Compound	Space group	Case	Functional	Remark	²⁷Al isotropic hyperfine coupling constant [MHz]	Axial part b of the aluminum-27 hyperfine interaction (A∥ = A$_{iso}$ + 2b) [MHz]
wurtzite AlN	P63mc	Na on Al's site, charge +2, spin 1, about C3v symmetry, nucleus: Al with 4 N at 1.87 to 1.91 Å, 3.25 Å from the atom with the most spin, mean of 3 alike	DD-PBE0 on HSE06 geometries	the ground state is unsure; may be spin-contaminated; the isotropic part lacks core polarization	13.8	0.61
α-Al2O3	R-3c	C on O's site next to C on O's site, charge 0, spin 1, about C1 symmetry, nucleus: Al with 5 O at 1.86 to 2.06 Å, 3.28 Å from the atom with the most spin	HSE06 hybrid DFT	the isotropic part lacks core polarization	30.5	4.08